Simulation summary

formula & system & theory & remark & ¹¹⁵In quadrupolar coupling constant C_Q [MHz] & quadrupole asymmetry parameter η \\
\hline
underdense amorphous InGaZnO4 of density 5.53 g/cm³ & In atom (bonded to 5 O at 2.10 to 2.28 Å), pristine structure from quench run 5 & DFT-r2SCAN & such values missed their lab check, which had only other elements; a learned potential made the glass & -187 & 0.75 \\